DFT results

Sc4NiRh2Zn (R-3m) by r2SCAN => volume 17 Å³/atom
ScNiPtZn (F-43m) by r2SCAN => states at Fermi level with spin-orbit coupling 0.57 per eV per atom, cohesive energy with spin-orbit coupling 4.50 eV/atom
TiW2 (P-3m1) by r2SCAN => largest spin moment within a sphere 0.31 μB
CaAgAl (P-6m2) by r2SCAN => mean Bader charge (Ca) 1.37 e, mean Bader charge (Ag) -1.45 e, mean Bader charge (Al) 0.08 e
Sr2IrPt3As4 (P-4m2) by r2SCAN => states at the Fermi level per eV per atom of its element (Sr 4d) 0.40, states at the Fermi level per eV per atom of its element (Ir 5d) 1.42, states at the Fermi level per eV per atom of its element (Pt 5d) 0.50, states at the Fermi level per eV per atom of its element (As 4s) 0.076, states at the Fermi level per eV per atom of its element (As 4p) 0.51
Sc6GeP2Se3 (C2/m) by r2SCAN => reflectance (450 nm) 32 %, reflectance (550 nm) 35 %, reflectance (633 nm) 36 %, reflectance (650 nm) 37 %
Ba5Al2As6 (Pbam) by r2SCAN+rVV10 => mean Bader basin volume (Ba) 27.8 Å³, mean Bader basin volume (Al) 10.7 Å³, mean Bader basin volume (As) 39.7 Å³
YFeAl5 (P4/mmm) by r2SCAN => largest spin moment within a sphere 1.73 μB
LaYPd2As2 (P-3m1) by r2SCAN => mean Bader basin volume (La) 21.5 Å³, mean Bader basin volume (Y) 15.1 Å³, mean Bader basin volume (Pd) 21.5 Å³, mean Bader basin volume (As) 23.8 Å³
EuGa2Al2 (I4/mmm) by r2SCAN => reflectance (450 nm) 59 %, reflectance (550 nm) 55 %, reflectance (633 nm) 50 %, reflectance (650 nm) 50 %
TiRhPtAu (I-4m2) by r2SCAN => mean interband ε2 from 800 to 2500 nm 32
NH4(HF)7F (P21/c) by r2SCAN+rVV10 => mean Bader charge (N) -1.14 e, mean Bader charge (H) 0.67 e, mean Bader charge (F) -0.77 e